Simulation summary

triclinic Fe3Al2Si3 (P-1), Ta substitutional on Fe (12-fold site), sublattice concentration 1/12 by r2SCAN meta-GGA (remark: doubtful) => net spin magnetic moment per cell 1 μ_B, maximum local spin moment 1.180 μ_B
tetragonal RhPtNi2 (P4mm) by GGA-PBEsol => ΔE_f 0.02 eV per atom
CdZn4S3Se2 (I-4m2), (100) surface, 7.8 Å film by GGA-PBEsol => surface energy σ 0.42 J m⁻²
tetragonal Mg4Sc3Ag (P4/mmm), (110) face, 12.3 Å thick by SevenNet-l3i5 (machine-learned potential) => surface energy σ 0.75 J m⁻²